{"compound": "As4 Rh4 S1 Se3", "space_group": "Cm, no. 8", "method": "DFT-LDA", "remark": "doubtful: it includes the strain energy of another functional's geometry", "energy of mixing from RhAsS and RhAsSe in the Pmn21 structure [meV/atom]": 7.620}